DFT results

| crystal | symmetry | system | functional | remark | ionization energy [eV] |
|---|---|---|---|---|---|
| anticotunnite lithium oxide | - | (001) slab, 8.7 Å slab | HSE06 | - | 4.7 |
| double perovskite MgLa2ZrO6 | - | (010) slab, 11.5 Å slab | r²SCAN+D3(BJ) | - | 5.8 |
| GaSF | R3m | sheet, 2 layers | r²SCAN+D3(BJ) | doubtful | 4.1 |
| Ca2CrN3 | P-1 | (100) slab, 9.4 Å slab | HISS | - | 3.6 |
| SrCa2N2 | P-3m1 | (11-20) slab, 9.8 Å slab | HSE06 | - | 3.2 |
| Al2GeTe | I-42d | (110) slab, 10.5 Å slab | PBEsol | - | 4.8 |
| BaSrZn2SiSn | P3m1 | (11-20) slab, 8.9 Å slab | r2SCAN | - | 3.4 |
| Rb2BaSn2Se4 | C2/m | (100) slab, 8.1 Å slab | WC | - | 4.7 |
| Na5GaGe2 | P21/m | (001) slab, 8.1 Å slab | WC | - | 2.2 |
| Hf2CN4 | P-3m1 | (11-20) slab, 3.5 Å slab | HSE06 | - | 5.4 |
| ReSeTe | - | v_Se^{0} defect (site 1 of 2) in a sheet, cell size N_atoms = 36 | r2SCAN | - | 4.8 |
| Ca2MnBr6 | C2/m | 2D form, number of layers: 1 | HSE06 | - | 7.6 |
| CsAu2P | Cmcm | (010) slab, 14.4 Å slab | BLYP | - | 2.7 |
| ordered SnS0.5Se0.5 | Pmc21 | 2D form, number of layers: 1 | r²SCAN+rVV10 | - | 4.8 |
| ordered Sc0.4In0.6N | R3m | (11-20) slab, 7.0 Å slab | r²SCAN+D3(BJ)-ATM+SOC | - | 4.6 |
| Pb3CdSnS5 | R3m | (11-20) slab, 8.2 Å slab | r2SCAN | - | 4.8 |